Within r2SCAN+rVV10, I5 La1 (P2_12_12) is found to have an E_form of -1.16 eV/atom.
CsZrI3 (P63/mmc) was studied in r2SCAN+rVV10, where its ρ equals 5.12 g/cm3, its energy relative to competing phases equals 81 meV atom⁻¹, its crystal binding energy relative to isolated atoms equals 3.49 eV/atom and its total DOS at the Fermi energy equals 0.29 per eV per atom.
Within r2SCAN+rVV10, Tl2Cu2SiS4 (Ibam) is found to have a pressure dependence of the mean index of refraction d⟨n⟩/dP of 20.29 10⁻³ per GPa, a maximum stress-optic coefficient of 35.13 per TPa, a highest AO figure of merit for longitudinal acoustic waves of 35.03 10⁻¹⁵ s³/kg and a maximum n⁷p²/(ρv) for Brillouin scattering of 1285 10⁻⁹ m² s/kg.
LuSeF (Cmcm) was studied in r2SCAN+D4, where its theoretical band gap E_g equals 2.87 eV.
Lu1 O8 Rb1 Si2 Sr2 (P-3) was studied in a learned potential, Reuss's bound at 300 K, on a structure that the potential relaxed and DFT didn't, where its Reuss-averaged bulk modulus B_R at 300 K (ML potential) equals 95.6 GPa.
As2 Mg6 O21 V4 (C2/m) was studied in r2SCAN, where its net magnetic moment μ equals 0.00 μB/atom.
K2Be(CO3)2 (C2) was studied in r2SCAN, where its ρ equals 2.24 g/cm3, its energy relative to competing phases equals 5 meV atom⁻¹ and its crystal binding energy relative to isolated atoms equals 5.44 eV/atom.
Within PBEsol, Ti2InC MAX phase is found to have a ρ of 6.30 g/cm3 and a total DOS at the Fermi energy of 0.29 per eV per atom. As measured, Ti2InC (P63/mmc) has a density of 6.2 g/cm³ (theoretical density from lattice parameters).
Within r2SCAN+rVV10, K2 Mo1 O3 S1 (C2/m) (remark: without LO-TO splitting) is found to have an ω_max(Γ) of 905 cm-1.
Within r2SCAN+rVV10, Ac1 Ca1 Li1 N2 (P3m1) (remark: without LO-TO splitting) is found to have an ω_max(Γ) of 499 cm-1.
Au1 Cu1 I2 (I-42d) was studied in r2SCAN+rVV10, where its volume per atom equals 29.6 Å3/atom.
Within r2SCAN, Bi1 Cs2 O6 Re1 (R3m) is found to have a net magnetic moment μ of 0.00 μB/atom.
Na1 P1 Sn1 (P6_3mc) was studied in r2SCAN+rVV10, where its volume per atom equals 25.8 Å3/atom.
Within r2SCAN, Cu2SiSeS2 (Imm2) is found to have an electron effective mass m* of 0.37 m_0.
F6 Ge1 In1 (R-3) (element: Ge) was studied in r2SCAN, where its average screening contribution to the Ge 3d5/2 shift equals 1.97 eV.
K5Ba2P3 (P63/mmc) was studied in r2SCAN+rVV10, where its net magnetic moment μ equals 0.00 μB/atom.
P2 Pa1 Sm1 (R-3m) was studied in r2SCAN, where its E_form equals -1.63 eV/atom.
K3TlF4 (I4/mmm) was studied in HSE06, where its E_form equals -2.51 eV/atom.
Within HSE06, B1 F5 In2 (Pnnm) is found to have a theoretical band gap E_g of 3.96 eV.
Within r2SCAN+D4, LuBiS3 (R3c) is found to have an E_form of -1.37 eV/atom.
Fe3N (triiron nitride) (C222_1) was studied in r2SCAN, where its E_form equals -0.02 eV/atom.
Cu1 Pd2 Sb1 (Fm-3m) was studied in r2SCAN, where its volume per atom equals 15.7 Å3/atom.
Hf3SnC2 MAX phase was studied in r2SCAN, where its ρ equals 11.95 g/cm3, its energy relative to competing phases equals -16 meV atom⁻¹, its crystal binding energy relative to isolated atoms equals 7.21 eV/atom and its total DOS at the Fermi energy equals 0.26 per eV per atom. In the lab, it shows a density of 12.3 g/cm³ (theoretical density from lattice parameters).
Within r2SCAN, Al1 Mg2 Sc1 (P4/mmm) is found to have a solar-weighted absorptance of a planar surface of 39 %, a −ε_1/ε_2 at 350 nm of 0.16, an optical reflectance for 350 nm light of 49 %, a light transmittance τ_v of a layer of thickness 10 nm under daylight illumination of 27 %, a polarization-dependent reflectance difference (350 nm) of 7 points and a ratio of the second-largest to the largest principal plasma energy of 1.